Computed values

diplatinum silicide (space group No. 139), unsupported (001) film with a thickness of 0.7 nm, made, thickness 5 atomic layers, two Si-terminated surfaces, T = 300 K, I ∥ [010]; r²SCAN (remark: not checked against measurements); ballistic conductance per width (Fermi level shifted by -0.2 eV): 5.56 G₀/nm; ballistic conductance per width (Fermi level shifted by -0.1 eV): 5.91 G₀/nm; ballistic conductance per width (Fermi level shifted by +0.1 eV): 5.60 G₀/nm; ballistic conductance per width (Fermi level shifted by +0.2 eV): 5.46 G₀/nm
Pd2Al3 (space group No. 164), unsupported (11-20) film with a thickness of 1.05 nm, made, number of atomic layers: 5, T: 300 K, transport axis: [1-100]; r²SCAN (remark: not checked against measurements); ballistic conductance per width (Fermi level shifted by -0.2 eV): 8.03 G₀/nm; ballistic conductance per width (Fermi level shifted by -0.1 eV): 7.30 G₀/nm; ballistic conductance per width (Fermi level shifted by +0.1 eV): 6.23 G₀/nm; ballistic conductance per width (Fermi level shifted by +0.2 eV): 6.14 G₀/nm